initially bare Ge(100), with buckled dimers (p(2×2)), after adsorbing 0.8 S per nm², 1.28 nm² cell by RPBE//r2SCAN+rVV10 (remark: r2SCAN+rVV10 missed its lab check on level shifts) → vacuum level offset between the modified and unmodified surfaces (modified minus unmodified), referenced to the bulk-like region of the slab 0.24 eV
H adsorbed on clean GaN(10$\bar{1}$0), coverage 8.1 nm⁻², 0.99 nm² cell by r2SCAN+rVV10 → vacuum level offset between the modified and unmodified surfaces (modified minus unmodified), referenced to the bulk-like region of the slab -0.08 eV